Calculated properties

AM05 predicts that a neutral $\mathrm{V_{Hf}}$ center in OsHfAs (P31m) (periodic cell with 27 atoms) has a density of states within about 0.4 eV of the Fermi level of 0.382 states/eV per atom.

PBEsol gives a $\mathrm{As_{N}}$ center (next to 4 In and 2 Sc) in In$_{3}$Sc$_{2}$YN$_{6}$ (Pmmm) (1 out of 24) a substitution energy of 2.7 eV.

HSE06 gives the (11$\bar{2}$0) face of AlTi$_{2}$C (R3m) (d$_{slab}$ = 7.6 Å) a work function of 3.0 eV.

MACE-MPA-0 (machine-learned potential) predicts that ScBN2 (P3m1) has a volume of 10 Å³ per atom.

PBEsol gives the (1 0 0) face of Al$_{2}$Fe$_{8}$Si (C2/m) (d$_{slab}$ = 10.0 Å) a mean distance to the nearest neighbour of 2.382 Å, a distance between the film's outermost nuclei of 9.723 Å and a shortest distance between two atoms of 2.347 Å.

r2SCAN gives a neutral $\mathrm{Ge_{N}}$ center (site 2 of 2) in Zr$_{8}$Ge$_{2}$C$_{3}$N$_{3}$ (P$\bar{3}$m1) (periodic cell with 48 atoms) a mean outward shift of the defect site's first shell of neighbours of 0.217 Å and a largest shift of a host atom of 0.269 Å.

r²SCAN+SOC predicts that Mg2Hf2Ti (I4/mmm) has a calculated band gap of 0.0 eV.

PBEsol gives Ni$_{2}$W (P6/mmm) a volume of 12 Å³ per atom.

r2SCAN predicts that the (1 1 0) face of Sn$_{6}$CuAu$_{3}$Pd$_{2}$ (C2/m) (d$_{slab}$ = 4.1 Å) has a surface energy of 0.7 J/m².

PBEsol predicts that the (10$\bar{1}$0) face of InPt$_{2}$Ca (P6$_{3}$/mmc) (d$_{slab}$ = 7.9 Å) (remark: doubtful) has a density of states within about 0.2 eV of the Fermi level of 0.470 states/eV per atom.

GAM gives a neutral Au interstitial in AuSn3 (C2) (32-atom cell, Sn-rich) (remark: doubtful: it includes the strain energy of another functional's geometry) a formation energy of 1.9 eV.

LDA predicts that the (010) surface of In4GaAs4Sb (Cm) (4.3 Å film) has an ionization potential of 5.2 eV.

r²SCAN+rVV10 gives Mn5Si3-type Zr$_{5}$Si$_{3}$ (P6$_{3}$/mcm) a density of states within about 0.4 eV of the Fermi level of 0.478 states/eV per atom.

PBEsol gives the (11$\bar{2}$0) face of GaHgSbTe (R3m) (d$_{slab}$ = 4.4 Å) a calculated smallest direct gap of 1.508 eV.

optB88-vdW predicts that Hf substituting for Ta in KTaO3 (C2/m) (1 in 6) has a net spin moment of the cell of 1 μB and a largest spin moment on one atom of 0.475 μB.

rVV10 gives a sheet of HfZrS2Se2 (Cm) (1 layer) an ionization potential of 6.0 eV.

HSEsol gives the (0 0 1) face of MoZnO$_{4}$ (P2/c) (d$_{slab}$ = 7.3 Å) a calculated smallest direct gap of 3.990 eV. When bulk MoZnO4 (wolframite, P2/c) is measured, the band gap is 3.22 eV.

r2SCAN gives the (0 0 1) face of HgS (P4$_{2}$/mnm) (d$_{slab}$ = 12.5 Å) an ionization potential of 5.9 eV. When HgS (phase not stated) is measured, the ionisation energy is 5.9 eV (photoelectric threshold).

BEEF-vdW predicts that the (1 1 0) face of Mo$_{3}$Nb$_{2}$Ti (P4/mmm) (d$_{slab}$ = 6.7 Å) has a work function of 4.8 eV.

r2SCAN gives a $\mathrm{Bi_{Hg}}$ center (site 3 of 3) in Hg$_{5}$Se$_{3}$Te$_{2}$ (Cm) (1 out of 15) a calculated gap between filled and empty levels of 0.000 eV.

HSE06 gives a $\mathrm{Bi_{Pb}}$ center (site 2 of 3) in Pb$_{6}$STe$_{5}$ (P$\bar{3}$m1) (1 out of 24) a calculated widest gap near the Fermi level of 0.965 eV and a calculated gap between filled and empty levels of 0.000 eV.

evGW0@r²SCAN gives Ga$_{2}$TeS (P6$_{3}$mc) a calculated band gap of 1.7 eV.

EAM (force field) predicts that the (11$\bar{2}$0) face of NiCo (P$\bar{6}$m2) (d$_{slab}$ = 6.1 Å) has a surface energy of 2.2 J/m².

SevenNet-0 (machine-learned potential) gives ZnCu$_{2}$SiS$_{3}$Se (Ama2) a shear modulus (Hill average) of 24.17 GPa, a Young's modulus (Hill average) of 65.01 GPa, a highest zone-centre vibration of the computed cell of 443.8 cm⁻¹, a Poisson's ratio (Hill average) of 0.344, a longitudinal speed of sound in a polycrystal of 4.875 km/s and a transverse speed of sound in a polycrystal of 2.374 km/s.